Computed values

According to HSE, Y2CoAg (P4/mmm) (remark: doubtful) has a net spin moment of 0.15 μB/atom.

According to DD-RSH-CAM, CaAgRhH6 (F-43m) has a theoretical largest eigenvalue gap in the neighborhood of the Fermi level of 4.203 eV and a theoretical energy gap between occupied and unoccupied states of 4.203 eV.

At the MACE-MPA-0+D3(BJ) (machine-learned potential) level, Bi incorporated on the Te sublattice in ordered GaTe0.25S0.75 (P3m1) (1 of 4 replaced) shows a substitutional energy of 0.95 eV.

At the GGA-PBEsol level, a slab model of the (110) surface of Nb1 Pd2 Pt4 (~11 Å thick, indexed on the ordered crystal's axes, outermost Pd replaced by Zn) shows an electronic DOS in a window of about ±0.2 eV centered on the Fermi energy of 0.634 states/eV per atom.

At the GFN1-xTB (tight binding) level, a neutral S monovacancy (next to 4 Mo) in Chevrel-phase YMo6S8 (supercell size: 30 atoms) shows an electronic DOS in a window of about ±0.4 eV centered on the Fermi energy of 0.679 states/eV per atom.

At the SevenNet-0 (machine-learned potential) level, Ag3 Ga2 La1 O6 (C2/m) shows an isotropic shear modulus μ (Hill approximation) of 33.31 GPa, a VRH-averaged elastic modulus E of 90.89 GPa, a highest Gamma-point phonon wavenumber of the calculated cell of 595.0 1/cm, a ν_VRH of 0.364, a longitudinal wave velocity of the polycrystalline aggregate of 4.855 km s⁻¹ and a polycrystalline shear wave velocity of 2.243 km s⁻¹.

At the vdW-DF3-opt2 level, Tl substituting for Al in V3W2Al (P4/mmm) (1 in 4) (remark: doubtful: the average over energy may be far from the value at the Fermi level itself, and can even change the other way) shows an electronic DOS in a window of about ±0.4 eV centered on the Fermi energy of 0.873 states/eV per atom.

At the optB86b-vdW level, FeB-type TiSi (Pnma) shows an electronic DOS in a window of about ±0.4 eV centered on the Fermi energy of 0.418 states/eV per atom.